[DFT-LDA] ScLiZnAl (space group F-43m): volume = 15.1 Å³/atom
[HSE] PdSiGe (space group #31): volume = 16.5 Å³/atom
[r²SCAN] La2Ru4SiGe3N2 (space group #38): volume = 17.1 Å³/atom
[rev-vdW-DF2] YIrSi3 (space group #107): volume = 17.2 Å³/atom
[GGA-PBEsol] In2Ga4AsP3BiSb (space group #5): volume = 25.3 Å³/atom
[PET-OMat-S (machine-learned potential)] Nb5Pd (space group #65), (010) biaxial strain, ε = -2%: volume = 17.5 Å³/atom
[r²SCAN+SOC] SrMgZn2Ga (space group #44): volume = 21.9 Å³/atom
[GGA-PBEsol] Ga2BiSbO8 (space group Cmmm): volume = 11.3 Å³/atom